Calculated properties

Calculations on CsAcTiO4 (P21/m) with DFT-r2SCAN yield a nearest-neighbour bond length d(Ti–O) of 1.79 Å, a nearest-neighbour bond length d(Ac–O) of 2.48 Å and a nearest-neighbour bond length d(Cs–O) of 3.04 Å.
Calculations on Na2ReN3 (Cmc21) with DFT-r2SCAN yield a nearest-neighbour bond length d(Re–N) of 1.75 Å and a nearest-neighbour bond length d(Na–N) of 2.38 Å.
With DFT-r2SCAN, we obtain for TiNbIn (C2/m) a nearest-neighbour bond length d(Ti–Nb) of 2.77 Å and a nearest-neighbour bond length d(Nb–In) of 2.95 Å.
With DFT-r2SCAN, we obtain for HfZrSb (Pnma) a nearest-neighbour bond length d(Hf–Sb) of 2.85 Å and a nearest-neighbour bond length d(Zr–Sb) of 2.96 Å.
Calculations on NaAgMnBr4 (Imma) with r2SCAN+U+rVV10 yield a nearest-neighbour bond length d(Mn–Br) of 2.52 Å, a nearest-neighbour bond length d(Ag–Br) of 2.85 Å and a nearest-neighbour bond length d(Na–Br) of 2.89 Å.
Calculations on Tl2RhF5 (C2/c) with DFT-r2SCAN yield a nearest-neighbour bond length d(Rh–F) of 1.97 Å and a nearest-neighbour bond length d(Tl–F) of 2.64 Å.
With r2SCAN+rVV10, we obtain for SrAu2GeSe4 (I222) a nearest-neighbour bond length d(Ge–Se) of 2.39 Å, a nearest-neighbour bond length d(Au–Se) of 2.44 Å and a nearest-neighbour bond length d(Sr–Se) of 3.16 Å.
Calculations on BaMn(PO4)2 (P-3) with r2SCAN+U yield a nearest-neighbour bond length d(P–O) of 1.52 Å, a nearest-neighbour bond length d(Mn–O) of 1.88 Å and a nearest-neighbour bond length d(Ba–O) of 2.86 Å.